{"compound": "hydroxylated monoclinic HfO2(-111), with 2.3 terminal OH and 2.3 bridging OH per nm²", "system": "surface Hf atom (bonded to 5 O, and to C of the adsorbate; 1.6 Å below the adsorbate-free surface's top heavy atom) beside intact adsorbed C2H2, coverage 0.76 per nm²", "method": "HSE06 ΔSCF on r2SCAN+rVV10 geometries", "remark": "its lab check passed, but had no case like this; its calibration, in a metal, may not carry over; a bond of the surface opens; less sure for a transition metal in a compound", "binding energy Eb of the hafnium 4f7/2 level with respect to the vacuum level of the surface without adsorbates (calibrated to one measured line) [eV]": 21.08}